First-principles data

- AgCu3KCs3 (Pmm2, orthorhombic): HSEsol+SOC (remark: doubtful: it relaxed to a cell whose proportions differ from the given one's by over 8%) energy of mixing from Cs4Cu3Ag and K4Cu3Ag in the Pmm2 structure 9.684 meV/atom